a vacuum-separated ZrO₂ (011) slab containing 8 cation planes and constructed from the non-centrosymmetric orthorhombic structure (space group Pca2_1) (polarization axis c, -3% applied biaxial strain, 1 OH⁻ bound to the positively poled surface and as many H⁺ to the negatively poled one per 36 Å² cell) was studied in HSE06 on r²SCAN+rVV10 geometries (remark: not checked against measurements; the bare film is only metastable; it may have no barrier to the lower form; sensitive to the arrangement of H; only metastable), where its change in ionisation energy from the bare film (from the bulk band edge, mean of both faces) equals -0.36 eV.

Within HSE06 on r²SCAN+rVV10 geometries, a free-standing (100) film of 6 cation layers cut from antipolar orthorhombic (Pbca) HfO2 (indexed on a 10.0 × 5.2 × 5.0 Å cell, with 1 NH3 taken up on each face per 26 Å² cell) (remark: not checked against measurements; the bare film is only metastable; sensitive to the arrangement of H) is found to have a change in ionisation energy from the bare film (from the bulk band edge, mean of both faces) of -2.18 eV.

Within r²SCAN+rVV10, a vacuum-separated Hf₀.₅Zr₀.₅O₂ (100) slab containing 6 cation planes and constructed from the non-centrosymmetric orthorhombic structure (space group Pca2_1) ([001] polar axis, Hf and Zr on alternating atomic planes, H₂O adsorbed on both surfaces at 1 per 26 Å² each) (remark: not checked against measurements; the bare film is only metastable; sensitive to the arrangement of H) is found to have a change in ionisation energy from the bare film (from the bulk band edge, mean of both faces) of -0.69 eV.